hexagonal MoHfN2 (P-6m2), (11-20)-oriented surface, d_slab = 5.9 Å | PBEsol | surface energy σ 2.48 J/m2